DFT results

Compound; Space group; System; Functional; Result
RbKFe4S6; Amm2; -; DFT-r2SCAN; magnetic moment 0.00 μB per atom
Ti3Ag2In3; Immm; -; DFT-r2SCAN; electronic density of states at the Fermi level N(EF) 0.44 per eV per atom
Ag5InF8; I-4; -; r2SCAN + spin-orbit coupling; "spin-splitting energy ΔE (VB) 12 meV; spin-orbit-induced spin splitting in the conduction band 0.00 meV"
Tl3PuF7; Cm; -; DFT-r2SCAN; μ_Pu 3.50 Bohr magnetons
SrCaGa; C2/m; -; DFT-r2SCAN; E_f -0.33 eV atom⁻¹
BaAu10Bi; Pmmm; -; DFT-r2SCAN; E_f -0.22 eV atom⁻¹
SrSn3Br8; R-3m; -; DFT-HSE06; "computed smallest direct gap 3.16 eV; computed E_gap with SO coupling 2.86 eV; computed direct gap Eg,dir with spin-orbit coupling included 3.09 eV"
Li4Pa3NpSe8; R-3m; 237Np Mössbauer spectrum; DFT-r2SCAN; isomer shift at Np nuclei (NpAl2 standard) 20 mm/s
Hf4C2Se; R-3m; -; DFT-r2SCAN; "ωp 2.41 eV; square root of the mean-square Fermi velocity 3.72 ×10⁵ m/s; ρ0λ product 34.6 ×10⁻¹⁶ Ω m²; minimum plasma frequency 1.03 eV; largest principal plasma frequency 2.86 eV; resistivity–mean free path product along the best axis 24.9 ×10⁻¹⁶ Ω m²"
beta-BiTaO4; -; -; DFT-r2SCAN; "average net Bader charge per Bi atom 2.03 e; average net Bader charge per Ta atom 3.03 e; average net Bader charge per O atom -1.27 e"
LaSc2Cu; P4/mmm; -; DFT-r2SCAN; "distance between the nearest scandium and copper atoms 2.81 Å; smallest lanthanum–lanthanum separation d_min 3.31 Å"
Li6PaO6; R-3m; -; DFT-r2SCAN; net μ_spin (SOC) 0.62 μB per formula unit